Calculated properties

A C atom (bonded to O and 2 C, and to O of the surface) of intact adsorbed acetone on bare monoclinic-phase HfO2 (-111) substrate (coverage 0.76 per nm²) was studied in r²SCAN ΔSCF on r²SCAN+rVV10 geometries (remark: not checked against measurements; a bond of the surface opens), where its core-level C 1s binding-energy shift (relative to C bonded to O and 2 C in gaseous acetone) equals -0.99 eV, its initial-state part of the C 1s shift (relative to C bonded to O and 2 C in gaseous acetone) equals 0.92 eV and its final-state (screening) part of the C 1s shift (relative to C bonded to O and 2 C in gaseous acetone) equals -1.91 eV.
Within r²SCAN with semicore states, an O atom (bonded to 1 In and 2 Ga at 1.82 to 2.10 Å) in amorphous indium gallium oxide with an atomic In:Ga ratio of 1:2 (defect-free, quenched sample 7) (remark: such values missed their lab check; a learned potential made the glass) is found to have a C_Q (e²qQ/h) of ¹⁷O of 7.09 MHz.
The etch step NF3(g) → F (on 1 Ga) + NF2 (on 1 P) (NF3 breaking its N-F bond) on pristine GaP(110) surface (1.25 nm² cell) was studied in rev-vdW-DF2//r²SCAN+rVV10 (remark: not checked against measurements), where its energy barrier from the adsorbed state equals 0.10 eV, its saddle-point energy relative to the separated reactants equals -0.06 eV, its barrier height for the reverse reaction equals 2.14 eV and its overall barrier height, max(E_j − E_i) for state j after state i equals 0.10 eV.
the elementary step Cu(acac)2* → Cu(acac)* + acac* on Al-terminated θ-CuAl2(001) with 1.6 CH3CH(CH2)CH3 nm⁻² preadsorbed (1.83 nm² cell, acac: acetylacetonate) was studied in harmonic transition-state theory on optB88-vdW//rev-vdW-DF2 (remark: the same calculation in rev-vdW-DF2 missed its lab check on clean surfaces' barriers; the surface itself rearranges; a bond is so stretched that an adsorbate may be little more than its pieces; the layer rearranges into a lower form than its reference; an adsorbed state may be short-lived; it may split as it lands; counts from the reactant's rearranged layer; may be too fast, as any rise to the separated fragments isn't counted), where its log10 of the rate constant of the forward reaction in s⁻¹ at 200 °C equals 12.0, its log10 of the rate constant of the forward reaction in s⁻¹ at 300 °C equals 12.1 and its log10 of the rate constant of the forward reaction in s⁻¹ at 400 °C equals 12.2.
The H_{i}-Mg_{Al} complex in theta-aluminium oxide (charge 0, C1 symmetry, local vibrational mode: the 2nd highest of 2, a bend or wag of H across its bond to O) was studied in r2SCAN meta-GGA, where its ¹⁶O → ¹⁸O isotope shift of the harmonic frequency for an O atom 0.99 Å from the defect H atom equals -2.4 cm^-1.
cubic Al3Sc (scandium trialuminide) (space group Pm-3m) (L12 structure, in tension along [221], other stresses relaxed) was studied in r2SCAN meta-GGA, where its transverse strain ε_⊥ orthogonal to [1-10] and the load under an applied tensile strain of 1% equals -0.1 %, its transverse strain ε_⊥ orthogonal to [1-10] and the load under an applied tensile strain of 2.5% equals -0.4 %, its transverse strain ε_⊥ orthogonal to [1-10] and the load under an applied tensile strain of 5% equals -0.7 %, its transverse strain ε_⊥ orthogonal to [1-10] and the load under an applied tensile strain of 7.5% equals -1.1 %, its transverse strain ε_⊥ orthogonal to [1-10] and the load under an applied tensile strain of 10% equals -1.9 % and its transverse strain ε_⊥ orthogonal to [1-10] and the load under an applied tensile strain of 12.5% equals -2.5 %.
Within ωB97M-V//ωB97X-D3(BJ), gaseous Cu(Si(CH2)(CH3)2(CHCH2))(hfac) (hfac: hexafluoroacetylacetonate) is found to have a ground-state spin multiplicity of 2.
Within B3LYP-D4/C-PCM, the second intermediate in the aqueous cleavage of the Si-N bond of Si(NH2)(OH)2-NH2 (a cluster model of silicon nitride) by HF with HCl (3 further explicit waters, etchant at 1 mol/L, its parts already together, associative path; at this point: adduct) is found to have a Si(central)–N(leaving) bond length of 1.958 Å, a length of the new Si-F bond of 1.686 Å and an angle of the new bond relative to the bond to the leaving group of 176 °.